SiO2(101) (α-cristobalite, single SiOH: 4.9 nm⁻²), surface O atom (bonded to H and Si, and to Hf of the adsorbate; level with the adsorbate-free surface's top heavy atom) beside the adsorbed product of the step O-Hf(NEtMe)3* + H2O → O-Hf(NEtMe)2(OH)* + HNEtMe (earlier: Hf(NEtMe)4 binds at O-H and loses NEtMe as HNEtMe), areal coverage of 0.61 per square nanometer; HSE06 ΔSCF on r2SCAN+rVV10 geometries (remark: its lab check passed, but had no case like this; the product may have lower forms); O 1s BE (vs. E_vac of the adsorbate-free surface, one-point calibration to experiment) 538.96 eV; O 1s BE shift from the substrate signal 1.00 eV